Simulation summary

HSE06 run on NiAl in I41/amd, Ga substituting for Al, 1 in 18 finished: density of states within about 0.4 eV of the Fermi energy = 0.174 states/eV per atom
r2SCAN run on tetragonal Sc4Ru3Co in I4/mmm, neutral hydrogen interstitial defect (H_{i}), 32-atom cell finished: density of states within about 0.4 eV of the Fermi energy = 0.684 states/eV per atom